Calculated properties

Calculations on Mg on Si's site next to Ti on Si's site in β-Si3N4 in P63/m (net spin 0 μB at charge -2 and 1 μB at charge -3) with r²SCAN (remark: the pair isn't bound at some charges) yield a mass-weighted displacement ΔQ between charge states -2 and -3 of 1.26 amu^½ Å and a largest single-atom relaxation between charge states -2 and -3 of 0.11 angstrom.

With HSE, we obtain for the Mg_Ti defect in antiferrodistortive TiSrO3 (net spin 1 μB at charge -1 and 0 μB at charge -2) (remark: one charge is never the lowest (negative U); depends on the cell's size; may include a distortion of the host itself) a mass-weighted displacement ΔQ between charge states -1 and -2 of 2.71 amu^½ Å and a largest single-atom relaxation between charge states -1 and -2 of 0.21 angstrom.

Calculations on Si on Hf's site next to W on Hf's site in monoclinic HfO2 in P21/c (net spin 2 μB at charge 0 and 1 μB at charge -1, in a metastable form at charge 0) with HSE (remark: may be a broken-symmetry spin state) yield a mass-weighted displacement ΔQ between charge states 0 and -1 of 1.45 amu^½ Å and a largest single-atom relaxation between charge states 0 and -1 of 0.11 angstrom.

With HSE, we obtain for substitutional C on the Si site near the Al2O3/4H-SiC(0001) interface (0.6 Å into the 4H-SiC from interface 2, the C face, (000-1), of 4H-SiC against Al2O3, at a site bonded to 4 C) (remark: one site in one model; a metastable level; includes a wider rearrangement of the stack; this method missed its lab check; includes rebonding) a mass-weighted displacement ΔQ between charge states 0 and -1 of 22.2 amu^½ Å.

With DD-r²SCAN, we obtain for Ta on Ge's site in rutile GeO2 in P42/mnm (net spin 0 μB at charge +1 and 1 μB at charge 0) a mass-weighted displacement ΔQ between charge states +1 and 0 of 1.07 amu^½ Å and a largest single-atom relaxation between charge states +1 and 0 of 0.07 angstrom.

Calculations on a P vacancy near the HfO2/In-terminated InP(001) interface (8.0 Å into the InP from interface 1, the upper cation-terminated (001) face of InP against HfO2, at a site bonded to 4 In) with HSE (remark: one site in one model; not converged with the cell's size; this method missed its lab check; includes rebonding) yield a mass-weighted displacement ΔQ between charge states +1 and -1 of 17.0 amu^½ Å.

With DD-r²SCAN, we obtain for the Ti_B defect in zinc-blende BN (net spin 0 μB at charge +1 and 1 μB at charge 0) a mass-weighted displacement ΔQ between charge states +1 and 0 of 0.52 amu^½ Å and a largest single-atom relaxation between charge states +1 and 0 of 0.05 angstrom.

With r²SCAN, we obtain for the N_O defect in A-type La2O3 (net spin 0 μB at charge +1 and 1 μB at charge 0, in a metastable form at charge 0) (remark: one charge is never the lowest (negative U)) a mass-weighted displacement ΔQ between charge states +1 and 0 of 4.10 amu^½ Å and a largest single-atom relaxation between charge states +1 and 0 of 0.37 angstrom.

Calculations on a vacancy of Si next to interstitial H in alpha-quartz SiO2 in P3221 (net spin 0 μB at charge -1 and 1 μB at charge -2) with HSE (remark: one charge is never the lowest (negative U)) yield a mass-weighted displacement ΔQ between charge states -1 and -2 of 6.94 amu^½ Å and a largest single-atom relaxation between charge states -1 and -2 of 1.10 angstrom.

With HSE, we obtain for the Pt_i defect in sapphire (Al2O3) (net spin 1 μB at charge -1 and 0 μB at charge -2, in a metastable form at charge -2) (remark: one charge is never the lowest (negative U)) a mass-weighted displacement ΔQ between charge states -1 and -2 of 4.20 amu^½ Å and a largest single-atom relaxation between charge states -1 and -2 of 0.53 angstrom.

Calculations on the As_Zr defect in m-ZrO2 (net spin 1 μB at charge 0 and 0 μB at charge -1) with HSE (remark: one charge is never the lowest (negative U)) yield a mass-weighted displacement ΔQ between charge states 0 and -1 of 2.45 amu^½ Å and a largest single-atom relaxation between charge states 0 and -1 of 0.33 angstrom.

With HISS, we obtain for the Vac_O-Ga_Hf associate in ZrHfO4 in Pc (on the O site with 2 Hf + 1 Zr neighbours at a mean 2.11 Å, net spin 0 μB at charge -1 and 1 μB at charge -2) a mass-weighted displacement ΔQ between charge states -1 and -2 of 5.09 amu^½ Å and a largest single-atom relaxation between charge states -1 and -2 of 0.52 angstrom.

With r²SCAN, we obtain for Ti on In's site next to a vacancy of In in bixbyite In2O3 in Ia-3 (on the In site with 6 O neighbours at a mean 2.18 Å and the In site with 6 O neighbours at a mean 2.19 Å, net spin 1 μB at charge +1 and 0 μB at charge 0) (remark: one charge is never the lowest (negative U)) a mass-weighted displacement ΔQ between charge states +1 and 0 of 3.39 amu^½ Å and a largest single-atom relaxation between charge states +1 and 0 of 0.13 angstrom.

Calculations on Mg on Si's site next to Ti on Si's site in 4H-SiC in P63mc (on the quasi-cubic site of Si and the quasi-cubic site of Si, net spin 2 μB at charge 0 and 1 μB at charge -1) with HISS (remark: the spin is unsure) yield a mass-weighted displacement ΔQ between charge states 0 and -1 of 0.83 amu^½ Å and a largest single-atom relaxation between charge states 0 and -1 of 0.08 angstrom.

With HSE, we obtain for interstitial O near the monoclinic HfO2(001)/amorphous SiO2 interface (5.4 Å into the amorphous SiO2 from interface 2, bonded to 2 Si at charge 0, bonded to 2 Si at charge -2) (remark: one site in one model; the defect moves or rebonds away from this site; not converged with the cell's size; this method missed its lab check; includes rebonding) a mass-weighted displacement ΔQ between charge states 0 and -2 of 22.4 amu^½ Å.

Calculations on the O_i defect in wurtzite AlN (net spin 0 μB at charge 0 and 1 μB at charge -1) with HISS (remark: one charge is never the lowest (negative U)) yield a mass-weighted displacement ΔQ between charge states 0 and -1 of 4.50 amu^½ Å and a largest single-atom relaxation between charge states 0 and -1 of 0.82 angstrom.